First-principles data

| Crystal | Symmetry | Case | Functional | Remark | Result |
|---|---|---|---|---|---|
| AlCu2Ba | R-3m, rhombohedral | (10-10) slab, thickness t = 6.2 Å | LDA | doubtful: it includes the strain energy of another functional's geometry | surface energy 1.36 J/m2 |
| AlWO4 | Cmmm, orthorhombic | (010) slab, thickness t = 10.0 Å | r2SCAN+rVV10 | - | surface energy 1.25 J/m2 |
| NiCoFe2 | R3m, rhombohedral | - | r2SCAN+rVV10 | doubtful: it includes the strain energy of another functional's geometry | formation enthalpy 0.04 eV per atom |
| MnSrTeO6 | P312, trigonal | - | PBEsol+DMFT | - | largest persistent d-electron local moment in the paramagnet 2.965 Bohr magnetons; largest instantaneous d-electron local moment 3.165 Bohr magnetons |
| GeSi5 | P-6m2, hexagonal | Ga dopant on a Si site (site 2 of 5), 1 out of 40 | HSE06 | doubtful | theoretical largest energy gap near the Fermi level 0.585 eV; net μ_spin per cell 0.000 Bohr magnetons; maximum atom-resolved spin moment 0.000 Bohr magnetons |
| Ir3Fe | Pm-3m, cubic | Sn dopant on a Fe site, 1 out of 8 | r2SCAN | doubtful | average DOS within approximately ±0.4 eV of the Fermi level 0.866 states/eV per atom; net μ_spin per cell 25.79 Bohr magnetons; maximum atom-resolved spin moment 3.287 Bohr magnetons |
| Ni7Zn3 | C2/m | (100) surface, 12.4 Å film | PBEsol | - | average DOS within approximately ±0.2 eV of the Fermi level 1.101 states/eV per atom; spin polarization near the Fermi level -39.72 %; maximum atom-resolved spin moment 0.443 Bohr magnetons |
| Al5Ni2Co2Ir | P4mm, tetragonal | neutral Ir antisite on the Ni site (next to 8 Al, 1 Co, 1 Ir and 4 Ni), 40-atom cell, μi = μi(pure element) | PBEsol | - | defect formation energy -0.42 eV |